First-principles data

Q: What does HISS give for the point defect Mn_{Hf} in Hf1 O4 Si1 (No. 141) (net spin moment: 5 μB for charge +2, 4 μB for charge +1) (remark: the spin is unsure; one vibration describes it poorly; such values missed their lab check)?
A: The effective harmonic phonon energy of the q = +2 potential energy curve in the +2/+1 configuration coordinate diagram is 25 meV, the mean number of phonons emitted (Huang–Rhys factor) on relaxing in charge state +1 from the charge +2 geometry is 53, the effective harmonic phonon energy of the q = +1 potential energy curve in the +2/+1 configuration coordinate diagram is 33 meV and the photoluminescence linewidth at 0 K for recombination of a conduction-band electron with the defect in charge state +2 is 0.57 eV.

Q: What does optB88-vdW//rev-vdW-DF2 give for Al(CH3)2 on Al-terminated θ-CuAl2(001) at an hfac precoverage of 2.2 per nm² (1.83 nm² cell, hfac: hexafluoroacetylacetonate) (remark: the same calculation in rev-vdW-DF2 missed its lab check on clean surfaces; the layer rearranges into a lower form than its reference; the layer has a lower arrangement that the search missed; the search may have missed a lower arrangement of the layer; the clean surface's cell may differ in width)?
A: The ΔE_ads relative to the clean surface (positive = weaker adsorption) is -0.14 eV.

Q: What does DFT-r2SCAN give for Al1 N1 Ti2 (No. 194) (Mₙ₊₁AXₙ structure, (10-10) plane sheared along [-12-10], remaining stresses relaxed to zero) (remark: not checked against measurements)?
A: The engineering shear strain at peak shear stress is 24.5 %.

Q: What does DFT-r2SCAN give for an O atom (bonded to 1 In, 1 Ga and 2 Zn; 2.64 Å from the defect) at an O vacancy holding one H (charge -1; as H on metal; the missing O was bonded to 2 In and 1 Ga; nearest metals In at 1.9 Å, Ga at 1.9 Å, In at 2.4 Å, Zn at 2.6 Å and Zn at 3.3 Å) in amorphous indium gallium zinc oxide with an atomic ratio of In:Ga:Zn = 2:1:3 (remark: such values missed their lab check; a learned potential made the glass; it may ionize in a larger cell; metals trap two of the electrons, and in HSE06 such forms are almost never as stable as charge +1; the sign means little, as η is near 1)?
A: The C_Q (e²qQ/h) of ¹⁷O is 3.76 MHz and the ηQ is 0.97.

Task: estimate the HSE06-D3(BJ) result for the band of the antisymmetric Si-C stretch of CH3 bonded to Si (mixed with the rock of CH3 bonded to Si; one mode per cell) at the reacting site after the step O-H* + SiMe3(NMe2) → O-SiMe3* + HNMe2 on α-cristobalite SiO2(101) with 4.9 single silanols per nm² (1.6 nm² cell) (remark: not checked against measurements; the product may have lower forms; less sure, as it couples to atoms that were held).
Answer: IIR per cell (E ⊥ surface) 0.0 km/mol

Task: estimate the harmonic transition-state theory on RPBE//rev-vdW-DF2 result for the surface reaction acac(ads) + O(ads) → CH3C(O)CHC(CH2)O(ads) + OH(ads) on Ir(100) (acac: acetylacetonate).
Answer: common logarithm of the rate constant of the forward reaction in s⁻¹ per site, at 200 °C and unit coverages 3.8, common logarithm of the rate constant of the forward reaction in s⁻¹ per site, at 300 °C and unit coverages 5.3, common logarithm of the rate constant of the forward reaction in s⁻¹ per site, at 400 °C and unit coverages 6.3 and log₁₀(k_−1/s⁻¹), reverse step, per site with θ = 1 for each reacting adsorbate, T = 300 °C 4.4

Q: What does r2SCAN on HSE06 geometries give for C on O's site next to Zr on Hf's site in monoclinic HfO2 (P21/c) (charge -1, spin 1/2, on the O site with 4 Hf at a mean 2.20 Å, about C1 symmetry, nucleus: O with 3 Hf at 2.12 to 2.28 Å and 1 Zr at 2.29 Å, 2.69 Å from the atom with the most spin) (remark: this charge is never the stable one; in a test radical the isotropic part was over 25% off the all-electron value)?
A: The isotropic hyperfine interaction with the oxygen-17 nucleus is -18.9 MHz and the A_dip(¹⁷O) (A∥ = A_iso + 2A_dip) is -5.48 MHz.

Q: What does HSE06 ΔSCF on r2SCAN geometries give for a vacancy of As next to interstitial H in zinc-blende AlAs (F-43m) (charge 0, atom: As with 4 Al at 2.47 to 2.53 Å, 3.8 Å from the defect) (remark: such values missed their lab check; one k-point can split like atoms by about 0.3 eV)?
A: The As 3d core-level shift relative to the perfect crystal is 0.13 eV.

Q: What does DFT-r2SCAN give for Ag on Zr's site in HfZrO4 (Cmmm) (remark: the spin is unsure)?
A: The Ag site-projected magnetic moment inside the PAW augmentation sphere, defect charge -1 is 0.78 μ_B and the Ag site-projected magnetic moment inside the PAW augmentation sphere, defect charge -2 is 0.52 μ_B.

Task: estimate the DFT-PBEsol result for Ga1 Sb1 (No. 216) (tensile axis ∥ [210], all other σij = 0).
Answer: true tensile stress at 1% strain 0.71 GPa, true tensile stress at 2.5% strain 1.75 GPa, true tensile stress at 5% strain 3.37 GPa, true tensile stress at 7.5% strain 4.84 GPa, true tensile stress at 10% strain 6.14 GPa and true tensile stress at 12.5% strain 7.19 GPa

Task: estimate the r2SCAN+rVV10//rev-vdW-DF2 result for the reaction CH2C(O)CHCO* + O* → CHC(O)CHCO* + OH* on Rh(100) (remark: not checked against measurements).
Answer: surface reaction energy ΔE, each adsorbate in its own cell 0.41 eV

Task: estimate the G0W0@ωB97X-D3(BJ)//ωB97X-D3(BJ) result for gaseous SiMe3(NMe2) (name: (dimethylamino)trimethylsilane (DMATMS)) (remark: not checked against measurements).
Answer: binding energy of occupied level 12, counted from the highest, with levels of like energy grouped 20.4 eV, binding energy of occupied level 13, counted from the highest, with levels of like energy grouped 21.9 eV, binding energy of occupied level 14, counted from the highest, with levels of like energy grouped 22.8 eV, binding energy of occupied level 15, counted from the highest, with levels of like energy grouped 22.9 eV and binding energy of occupied level 16, counted from the highest, with levels of like energy grouped 27.5 eV

Q: What does HSE06 ΔSCF give for an O atom (bonded to 3 Si at 1.82 to 1.84 Å; 0.3 Å from the defect's centre; 2.5 Å into the 4H-SiC from the interface) at a C vacancy (charge +1; spin moment 1 μB; 2.2 Å into the 4H-SiC from the interface) in a stack of SiO2 film on (11-20)-oriented 4H-SiC (remark: atoms' shifts narrowly missed their lab check; one small model of the interface; the mean of any spin-split line; atoms move off their sites)?
A: The O 1s CLS vs. the same atom with the defect absent is 1.96 eV.

Task: estimate the harmonic transition-state theory on optB88-vdW//rev-vdW-DF2 result for CH3CH2OH* decomposition to CH3CH2O* + H* over Mo(110) in the presence of coadsorbed ethylcyclopentadienyl (EtCp) at 2.3 nm⁻² (surface cell area 1.75 nm²) (remark: the same calculation in rev-vdW-DF2 missed its lab check on clean surfaces' barriers; any barrier to entering the layer is left out).
Answer: log10(sr) at 300 °C, with sr the reactive sticking coefficient without blocking by the layer -0.1

Task: estimate the HISS result for Cl on O's site in amorphous InGaZnO4 (at an O site originally bonded to Ga at 1.86 Å, Zn at 1.97 Å, In at 2.21 Å) (remark: a learned potential made the glass; not checked against measurements; one site in one model; one of its charges may have a lower form; includes a lasting rearrangement of the glass).
Answer: transition level (+/−) below Ec -0.81 eV

Task: estimate the rev-vdW-DF2 result for the reaction AlH(CH3)2* → Al(CH3)2* + H* on Al/Ni-terminated NiAl(110) precovered with 1.2 iPr-amd per nm² (1.64 nm² cell, iPr-amd: N,N'-diisopropylacetamidinate) (remark: this method missed its lab check on clean surfaces' barriers).
Answer: energy barrier for the surface reaction from the adsorbed initial state 0.07 eV, activation energy of the reverse reaction from the separately adsorbed products 0.24 eV and saddle-point energy with respect to the gaseous reactant -1.66 eV

Q: What does PBE0-D3(BJ)//ωB97X-D3(BJ) give for the gas-phase protolysis Pt(CH3)2CpI + HI → Pt(CH3)CpI2 + CH4 (remark: the same calculation in ωB97M-V missed its lab check on transition metals' reaction enthalpies)?
A: The reaction enthalpy ΔHr (298 K) is -101.6 kJ/mol.

Task: estimate the DD-r2SCAN result for the Y_{Al}–Zn_{Al} center in Al1 N1 (lowest-energy structure taken separately for each charge) (remark: not checked against measurements).
Answer: relaxation volume ΔV_rel of the +1 charge state, Fermi energy at the valence band edge 16.4 Å3, relaxation volume in charge state +1 with the Fermi level at the conduction band minimum 23.4 Å3, linear strain dependence of the formation energy under in-plane biaxial tension on (001), defect charge +1, Fermi level pinned at the valence band edge -311 meV/%, minimum ∂E_form/∂ε over orientations, uniaxial tension along [100] with lateral relaxation, charge state +1, Fermi level at Ev -137 meV/% and maximum strain derivative of the defect formation energy over orientations, uniaxial tension along [100], charge state +1, Fermi level at the VBM -80 meV/%

Q: What does DD-PBE0 on HSE06 geometries give for the Fe_{Ga}–Li_{i} center in Ga1 N1 (charge state +1, total spin 5/2, point group approx. Cs)?
A: The sum of Fe atomic spin populations is 4.07 electrons, the sum of Ga atomic spin populations is 0.11 electrons, the sum of Li atomic spin populations is 0.01 electrons and the sum of N atomic spin populations is 0.80 electrons.

Q: What does DFT (LDA) give for rutile-structured TiO2 with 2 yttrium substituted for titanium and 1 missing oxygen atom per 8 formula units (film orientation: (101), in-plane lattice: clamped to MoO2, space group: P1, configuration: lowest in energy found, axes: ideal rutile cell) (remark: not checked against measurements; the film keeps a shear from its dopants' order)?
A: The unit-cell dimension a is 4.631 Å, the lattice parameter b is 4.823 Å and the lattice parameter c is 3.094 Å.

Q: What does r2SCAN on HSE06 geometries give for the F_{O}–Y_{Ge} center in alpha-quartz GeO2 (charge +1, spin 1/2, about C1 symmetry, nucleus: Ge with 4 O at 1.71 to 1.77 Å, 4.03 Å from the atom with the most spin) (remark: the isotropic part lacks core polarization)?
A: The isotropic ⁷³Ge hyperfine constant is 1.92 MHz and the ⁷³Ge dipolar hyperfine constant T (A∥ = a_iso + 2T) is -0.08 MHz.

Q: What does rev-vdW-DF2 on r2SCAN+rVV10 geometries give for the reaction Ta-N + H2 → Ta-H + H-N of one molecule with one Ta-N bond in Ta3N5 with an amorphous structure (one 2.2 Å bond screened for low saddle-point and product energies, nearest neighbours 6 N for the attacked Ta and 3 Ta for the leaving N, whose remaining bonds lie 94° and 172° from this one) (remark: the same calculation in r2SCAN+rVV10 missed its lab check on reaction energies; a learned potential made the glass; other bonds change too; the search is unsure in glasses with a metal; the attacked bond doesn't fully break)?
A: The net reaction energy E_rxn (reference: molecule in vacuum and empty glass matrix, negative values favorable) is -0.26 eV.

Q: What does DFT-r2SCAN give for ZrAl3 (I4/mmm) (D023 structure, in shear on (001) along [110], other stresses relaxed)?
A: The relative volume change at 19.2% shear strain is 3.2 %, the relative volume change at 21% shear strain is 3.8 % and the relative volume change at 24.5% shear strain is 5.1 %.

Task: estimate the r2SCAN+rVV10 result for an unsupported (0001)-oriented slab of 6 cation layers from the P-3m1 hexagonal polymorph of La2O3 (indexed on a 3.9 × 3.9 × 6.1 Å cell, 2×2 supercell, clean, 1 Al substituting for La per 53 Å² cell in the second cation layer) (remark: not checked against measurements).
Answer: average bond-vector distortion on doping, cation layer 1 counted from the dopant side 0.27 Å, average bond-vector distortion on doping, cation layer 2 counted from the dopant side 0.49 Å, average bond-vector distortion on doping, cation layer 3 counted from the dopant side 0.13 Å, average bond-vector distortion on doping, cation layer 4 counted from the dopant side 0.03 Å, average bond-vector distortion on doping, cation layer 5 counted from the dopant side 0.02 Å and average bond-vector distortion on doping, cation layer 6 counted from the dopant side 0.03 Å

Q: What does transition-state theory on RPBE with r2SCAN+rVV10's prefactor give for a single Mn adatom on Cu(110) under 3% of biaxial compression (remark: not checked against measurements; the prefactor is assumed, and may be tenfold off)?
A: The rate constant kex(25 °C) per path for exchange with a surface atom is 4e+10 s⁻¹ and the rate constant kex(100 °C) per path for exchange with a surface atom is 8.8e+10 s⁻¹.

Q: What does HISS give for an In vacancy near the interface of In0.5Ga0.5As strained in-plane to the InP(001) lattice (8.1 Å into the In0.5Ga0.5As from interface 1, at a site bonded to 4 As, Fermi level at the VBM of In0.5Ga0.5As, against tetragonal In) (remark: one site in one model; the defect moves or rebonds away from this site; not converged with the cell's size; a hybrid's energy for a metal is a doubtful reference; not checked against measurements)?
A: The formation energy of the defect with charge q = +1 is 3.34 eV.

Q: What does r2SCAN+rVV10 on r2SCAN geometries give for In_i in amorphous Zr2Al2O7 (charge state +3, EF at midgap, averaged over the lowest-energy site of each cell) (remark: not checked against measurements; a learned potential made the glass)?
A: The E_sol (ref. bulk In) is 0.28 eV and the solution energy relative to an isolated In atom is -2.37 eV.

Task: estimate the binary-encounter-Bethe (BEB) theory on G0W0 levels//ωB97X-D3(BJ) result for gaseous Fe(C2H4)(CO)3 (name: tricarbonyl(ethylene)iron) (remark: not checked against measurements; a ground state's spin is unsure).
Answer: maximum total ionisation cross section by electron impact 19.0 Å² and electron energy at the peak of the ionisation cross section 90 eV

Task: estimate the DFT-HSE06 result for N on O's site next to Y on Zr's site in monoclinic ZrO2 (P21/c) (in its lowest form at each charge) (remark: the supercell may bias an open shell's anisotropy; not checked against measurements).
Answer: ΔE^f (q = +3, EF = Ev, hydrostatic, ΔV/V0 = -1.5%) 234 meV, ΔE^f (q = +3, EF = Ev, hydrostatic, ΔV/V0 = +1.5%) -249 meV, strain-induced shift in formation energy under -2% in-plane biaxial strain on (001), q = +3, EF = E_VBM -78 meV, strain-induced shift in formation energy under +2% in-plane biaxial strain on (001), q = +3, EF = E_VBM -207 meV, ΔEf (q = +3, EF = E_VBM) at -1% strain under uniaxial stress along [100] 34 meV and ΔEf (q = +3, EF = E_VBM) at +1% strain under uniaxial stress along [100] -37 meV

Q: What does PBEsol ΔSCF on r2SCAN+rVV10 geometries give for a Cl atom (bonded to P; one of 3 alike) of intact adsorbed PCl3 on bare α-Al2O3(0001) (coverage 0.73 per nm²) (remark: its lab check passed, but had no case like this; at best metastable, as a reacted form is lower; less sure, as electrons probably drifted into a level that the hole pulls down)?
A: The Cl 2p3/2 core ionization energy (relative to the vacuum level of the surface with no adsorbate, calibrated using one experimental peak) is 206.17 eV.

Q: What does DFT-HSE06 give for vanadium incorporated on the Si sublattice paired with a Si vacancy in 4H-SiC (Si_h–Si_k site pair, M(q = 0) = 1 μ_B, M(q = -1) = 2 μ_B) (remark: the same atoms are lower as another defect; the spin is unsure; may be a broken-symmetry spin state)?
A: The offset ΔQ of the potential energy curve minima for charge states 0 and -1 is 0.72 amu^½ Å and the largest shift in atomic position between the relaxed 0 and -1 charge states is 0.07 Å.

Q: What does ωB97M-V/C-PCM//B3LYP-D4 give for the aqueous cleavage of the Si-O bond of Si(OSiH3)2(O⁻)-OSiH3 (a cluster model of SiO2 in an alkali) by HF2⁻ (3 further explicit waters, etchant at 1 mol/L, associative path) (remark: this method missed its lab check; continuum solvation is poor at so high a charge)?
A: The ΔG(separated reactants → reactant complex) at 25 °C is -1.2 kJ/mol, the Gibbs free energy change at 25 °C from the separated reactants to transition state 1 (Si-F bond-forming step) is 9.8 kJ/mol, the Gibbs free energy of the intermediate (adduct) relative to the separated reactants at 25 °C is -12.8 kJ/mol, the G_rel(TS2) at 25 °C (Si–O bond rupture, isolated reactants = 0) is 37.3 kJ/mol and the relative free energy of the product complex (PC) at 25 °C, with the sum of the isolated reactants set to zero is 5.9 kJ/mol.